Task: estimate the r2SCAN+U shifted to the HSE06 gap result for Zn₂MnTeO₆ [No. 15].
Answer: n(589 nm) for E ⊥ bc 1.96, refractive index for 589 nm light polarised parallel to the b-axis 2.00 and refractive index along the c axis at 589 nm 2.03